formula, case, method, remark, result
oxidation of the Ge–Ge bond in the germanium cluster model Ge(OH)F2–GeH3 by peracetic acid in aqueous solution, "extra explicit H2O: 3, etchant: 1 mol/L, reaction type: multistep oxidation", r2SCAN-D4/SMD//B3LYP-D4, "this method missed its lab check; no saddle was found, so a constrained structure stands in for it", Gibbs free energy of the first transition state (Ge-O bond formation and Ge-Ge bond cleavage) relative to the separated reactants at 25 °C 41.5 kJ mol⁻¹
aqueous Si-Si bond oxidation by H2O2 with added HF in the SiH(SiH3)F-SiH3 cluster used to model silicon, "3 additional explicit water molecules, 1 M preassociated etchant, stepwise oxidation", r2SCAN-D4/SMD//B3LYP-D4, "this method missed its lab check; in ωB97M-V/SMD it lies below a neighboring minimum, so is no barrier from that side", Gibbs free energy of the first transition state (Si-O bond formation and H transfer) relative to the separated reactants at 25 °C 33.9 kJ mol⁻¹